r2SCAN on HSE06 geometries run on Si, Ni–In complex (Ni(i)–In(Si)), charge 0, spin 1/2, about Cs symmetry, nucleus: Si with 4 Si at 2.34 to 2.36 Å, 4.51 Å from the atom with the most spin, mean of 2 alike (remark: rough, as it's sensitive to the k-mesh; the isotropic part lacks core polarization) finished: isotropic hyperfine interaction with the ²⁹Si nucleus = -5.33 MHz, ²⁹Si anisotropic hyperfine parameter b (with A∥ = a + 2b) = -2.29 MHz
HSE06 run on 4H-SiC, F–As complex (F(C)–As(Si)), 4H polytype, charge +1, spin 1/2, on the hexagonal site of Si and the quasi-cubic site of C, about C1 symmetry, nucleus: Si with 4 C at 1.88 to 1.90 Å, 2.96 Å from the atom with the most spin (remark: the isotropic part lacks core polarization) finished: isotropic hyperfine interaction with the ²⁹Si nucleus = -27.4 MHz, ²⁹Si anisotropic hyperfine parameter b (with A∥ = a + 2b) = -1.97 MHz